| Formula | System | Theory | Remark | Result |
|---|---|---|---|---|
| m-hafnium(IV) oxide | interstitial W atom, charge state 0 | r2SCAN | such values missed their lab check, which had only other elements; the ground state's spin is unsure; the frozen core may make Hf's shifts 10 to 20% too large | initial-state Hf 4f core-level binding-energy shift relative to the perfect crystal (single atom 2.6 Å from the defect center, lower value of the 2 inequivalent sites at that distance) -0.87 eV; Hf 4f BE shift vs. defect-free bulk in the initial-state approximation (single atom 2.6 Å from the defect centre, higher-valued of 2 environments at this distance) -0.64 eV; initial-state Hf 4f core-level binding-energy shift relative to the perfect crystal (single atom 2.8 Å from the defect center, lower value of the 2 inequivalent sites at that distance) -0.46 eV; Hf 4f BE shift vs. defect-free bulk in the initial-state approximation (single atom 2.8 Å from the defect centre, higher-valued of 2 environments at this distance) -0.29 eV; initial-state Hf 4f core-level shift ΔEB with respect to the perfect crystal for the atom at 3.0 Å from the defect centre -0.33 eV; initial-state Hf 4f core-level shift ΔEB with respect to the perfect crystal for the atom at 3.2 Å from the defect centre 0.17 eV |
| zircon-type hafnium(IV) silicate | Hf-site Ti paired with Hf-site La, charge state -1 | r2SCAN | such values missed their lab check, which had only other elements | initial-state Hf 4f core-level shift ΔEB with respect to the perfect crystal for the atom at 5.0 Å from the defect centre -0.59 eV |